First-principles data

## vapor-phase conversion of Al(CH₃)₂Cl and SiH(CH₃)₃ into AlH(CH₃)Cl and Si(CH₃)₄ by exchange of ligands
ωB97X-D3(BJ) results
Al-H distance (new bond in the first product): 1.58 Å
Al-H Mayer bond order (new bond in the first product): 0.95
Hirshfeld charge on the Al in the first product: 0.55 e
Si-C distance (new bond in the second product): 1.88 Å
Si-C Mayer bond order (new bond in the second product): 1.12
Hirshfeld charge on the Si in the second product: 0.39 e

## wurtzite gallium mononitride, lithium–tin defect pair (Li_Ga–Sn_Ga), global-minimum configuration found for each charge state
DD-r2SCAN results
remark: not checked against measurements
lowest principal value of the elastic dipole (positive if it expands the crystal) (charge -1, Fermi level at the valence band top): 8.1 eV
middle principal value of the elastic dipole (positive if it expands the crystal) (charge -1, Fermi level at the valence band top): 9.0 eV
highest principal value of the elastic dipole (positive if it expands the crystal) (charge -1, Fermi level at the valence band top): 9.6 eV